{"compound": "CGeZr2 MAX phase", "space_group": "P6_3/mmc", "method": "DFT (r2SCAN)", "mean interband ε2 from 800 to 2500 nm": 21}
{"compound": "HfTiGe4", "space_group": "Amm2", "method": "DFT (r2SCAN)", "mean interband ε2 from 800 to 2500 nm": 37}
{"compound": "Cu4Ir2La3", "space_group": "C2/m", "method": "DFT (r2SCAN)", "mean interband ε2 from 800 to 2500 nm": 32}
{"compound": "AgBa2Rh", "space_group": "P2_1/m", "method": "DFT (r2SCAN)", "mean interband ε2 from 800 to 2500 nm": 24}
{"compound": "BiMg4Sn3Sr2", "space_group": "P-4m2", "method": "DFT (r2SCAN)", "mean interband ε2 from 800 to 2500 nm": 6.6}
{"compound": "HfPt2Zn2", "space_group": "Fddd", "method": "DFT (r2SCAN)", "mean interband ε2 from 800 to 2500 nm": 29}
{"compound": "Al3IrSc3Si2", "space_group": "P-62m", "method": "DFT (r2SCAN)", "mean interband ε2 from 800 to 2500 nm": 15}
{"compound": "La4InSnN", "space_group": "Cmcm", "method": "DFT (r2SCAN)", "mean interband ε2 from 800 to 2500 nm": 26}
{"compound": "IrNiRh", "space_group": "Imm2", "method": "DFT (r2SCAN)", "mean interband ε2 from 800 to 2500 nm": 106}
{"compound": "C2CuSnZr4", "space_group": "P-6m2", "method": "DFT (r2SCAN)", "mean interband ε2 from 800 to 2500 nm": 35}
{"compound": "In2MgY", "space_group": "P4/mmm", "method": "DFT (r2SCAN)", "mean interband ε2 from 800 to 2500 nm": 23}
{"compound": "AgCa5Pt2", "space_group": "I4/mcm", "method": "DFT (r2SCAN)", "mean interband ε2 from 800 to 2500 nm": 31}